Computed values

1. tetragonal Al4CuRu (I422, no. 97), (100) face, film thickness 11.9 Å: r2SCAN near-Fermi-level density of states (DOS, window half-width ≈ 0.2 eV) 0.433 states/eV per atom
2. monoclinic Ge2Si4W3 (C2/m, no. 12): PW91 (remark: doubtful) near-Fermi-level density of states (DOS, window half-width ≈ 0.2 eV) 0.141 states/eV per atom
3. trigonal GST-124, (10-11) face, film thickness 11.2 Å: r2SCAN near-Fermi-level density of states (DOS, window half-width ≈ 0.2 eV) 0.340 states/eV per atom
4. monoclinic BrCY (C2/m, no. 12), two-dimensional crystal, 2-layer stack: PBE+D3(BJ) near-Fermi-level density of states (DOS, window half-width ≈ 0.2 eV) 0.270 states/eV per atom
5. tetragonal ordered W0.2Mo0.8 (I4/m, no. 87), (110) face, film thickness 14.8 Å: LDA near-Fermi-level density of states (DOS, window half-width ≈ 0.2 eV) 0.752 states/eV per atom
6. NiPtSi2, (010)-oriented film, approximately 12 Å thick, indexed in the unit cell of the ordered structure: PBEsol near-Fermi-level density of states (DOS, window half-width ≈ 0.2 eV) 0.488 states/eV per atom
7. rutile vanadium(IV) oxide (P42/mnm, no. 136), (100) face, film thickness 4.5 Å: PBEsol near-Fermi-level density of states (DOS, window half-width ≈ 0.2 eV) 0.395 states/eV per atom, near-E_F spin polarization 97.67 %, largest atomic spin magnetic moment 0.764 μ_B
8. FePt, (110)-oriented film, t ≈ 8 Å, outermost Fe atoms replaced with Ru: LDA near-Fermi-level density of states (DOS, window half-width ≈ 0.2 eV) 1.519 states/eV per atom, near-E_F spin polarization 17.45 %, largest atomic spin magnetic moment 2.677 μ_B